Computed values

compound; symmetry; system; functional; remark; result
COOH on PF3-precovered Mo(110) (3.6 PF3/nm²); -; cell cross-section 1.12 nm^2; optB88-vdW//rev-vdW-DF2; the same calculation in rev-vdW-DF2 missed its lab check on clean surfaces; "ΔEf (vs. H2O(g), CH4(g), H2(g)) 0.28 eV; adsorption energy penalty vs. the clean surface (positive = weaker binding) -0.23 eV"
Q³ α-cristobalite SiO2(101) surface (4.9 SiOH nm⁻²); -; "band of the O-H stretch of weakly hydrogen-bonded OH bonded to Si (the lower in wavenumber of 2 such; 4 modes per cell), supercell cross-section 1.6 nm²"; r2SCAN+rVV10; not checked against measurements; IR intensity per cell from the dynamic dipole normal to the surface 74 km/mol
CdF2(111); -; reaction Cd* + F* + H2(g) → CdH* + HF(g) at a top Cd atom (originally bonded to 7 F), 1.50 nm² cell; rev-vdW-DF2//r2SCAN+rVV10; "not checked against measurements; a state may be metastable"; reaction energy of the ligand's uptake 1.24 eV
beryllium-doped HfO2 in the polar Pca2_1 phase, Be on 3.12% of cation sites with compensating V_O on 1.56% of O sites; -; biaxially strained (+2%) (001) film, single Hf31BeO63 SQS, coherent polarization reversal, O-crossing path through Pbcm (cation planes traversed); HSE06 on r2SCAN+rVV10 geometries; not checked against measurements; energy barrier for polarization reversal 211.4 meV per formula unit
W2N; I41/amd, tetragonal; isolated 1.18 nm thick (001) slab, 18 atomic layers, W planes terminating both faces, slab boundary 0.14 Å above the next N layer, 300 K, current along the in-plane ⟨100⟩ axis of lower conductance; PBEsol on rescaled r2SCAN geometries; not checked against measurements; "G_ball/W 8.91 G₀/nm; ballistic Landauer conductance per cross-sectional area G/A 0.588 ×10¹⁵ S/m²; Sharvin conductance per unit area relative to the bulk value 0.641; bulk-normalized conductivity (CRTA, same τ as bulk) 0.451"
gaseous Al(NCO)2; -; name: bis(isocyanato)aluminium; G0W0@ωB97X-D3(BJ)//ωB97X-D3(BJ); not checked against measurements; "negative of the energy of occupied level 1 relative to vacuum, counted from the highest, degenerate levels grouped 9.1 eV; negative of the energy of occupied level 2 relative to vacuum, counted from the highest, degenerate levels grouped 11.5 eV; negative of the energy of occupied level 3 relative to vacuum, counted from the highest, degenerate levels grouped 11.9 eV; negative of the energy of occupied level 4 relative to vacuum, counted from the highest, degenerate levels grouped 12.2 eV; negative of the energy of occupied level 5 relative to vacuum, counted from the highest, degenerate levels grouped 16.1 eV; negative of the energy of occupied level 6 relative to vacuum, counted from the highest, degenerate levels grouped 16.9 eV"
amorphous InGaZnO4 with 6.9 OH per nm²; -; "band of the rock of CH3 bonded to Si (mixed with the antisymmetric Si-C stretch of CH3 bonded to Si; the 2nd highest in wavenumber of 3 such; 2 modes per cell) at the reacting site after the step O-H* + SiMe3(NMe2) → O-SiMe3* + HNMe2, 1.2 nm² cell"; r2SCAN+rVV10; "not checked against measurements; one small patch, and a learned potential made the glass; the product may have lower forms"; IR intensity per cell from the dynamic dipole normal to the surface 15 km/mol
amorphous In-Ga-Zn oxide (In:Ga:Zn = 2:1:3); -; "Zn atom (bonded to 4 O and 1 H; to 5 O without the defect; 2.15 Å from the defect) at an O vacancy holding one H (charge -1; as H on metal; the missing O was bonded to 1 In and 3 Zn; nearest metals Zn at 2.0 Å, Zn at 2.2 Å, In at 2.2 Å, Zn at 2.4 Å and Zn at 3.2 Å)"; r2SCAN; "not checked against measurements; a learned potential made the glass; it may ionize in a larger cell; metals trap two of the electrons, and in HSE06 such forms are almost never as stable as charge +1; without the cell's charged background, about 0.2 eV higher per unit of positive charge; with the core hole its sign may differ"; "initial-state Zn 1s core-level binding energy shift relative to the Zn average in the defect-free film 0.41 eV; initial-state Zn 1s core-level binding energy shift relative to the same atom in the defect-free structure 0.46 eV"